Within r2SCAN+SOC, Cu-site Pd (Pd_Cu) in ytterbium copper antimonide YbCuSb [P63/mmc, no. 194] (1 in 8) (remark: doubtful) is found to have a density of states within about 0.4 eV of the Fermi level of 3.568 states/eV per atom.
Within DFT-PBEsol, a neutral vacancy on the Pt sublattice (V_Pt) in intermetallic MoPt2 [Cmcm, no. 63] (36-atom cell) is found to have a density of states within about 0.4 eV of the Fermi level of 0.609 states/eV per atom.
Mo-site Ag (Ag_Mo) in A15 Mo3Al [Pm-3n, no. 223] (1 in 24) was studied in v2-sregTM, where its density of states within about 0.4 eV of the Fermi level equals 0.541 states/eV per atom.
Within AM05, Nb3MoN4 [P-6m2] is found to have a density of states within about 0.4 eV of the Fermi level of 0.341 states/eV per atom.
Ir-site Pt (Pt_Ir) in intermetallic IrNi2 [I4/mmm, no. 139] (20% Pt) was studied in HISS (remark: doubtful: the cell isn't fully relaxed), where its density of states within about 0.4 eV of the Fermi level equals 0.356 states/eV per atom, its spin polarisation near the Fermi level equals -33.99 %, its net spin moment of the cell equals 14.45 μB and its largest spin moment on one atom equals 1.108 μB.
Within BEEF-vdW, the gallium sulfide Ga3S4 [I41/amd, no. 141] is found to have a density of states within about 0.4 eV of the Fermi level of 0.273 states/eV per atom.
Ni-site Ag (Ag_Ni) (5-fold site) in lanthanum platinum nickel arsenide La2PtNi3As4 [C222, no. 21] (1 in 9) was studied in HISS, where its density of states within about 0.4 eV of the Fermi level equals 0.286 states/eV per atom.
Within DFT (r2SCAN), 2H-niobium(IV) selenide (remark: doubtful: the cells may differ in a second way, such as a distortion that only some of them made, so their differences needn't come from the stated change) is found to have a density of states within about 0.4 eV of the Fermi level of 0.710 states/eV per atom.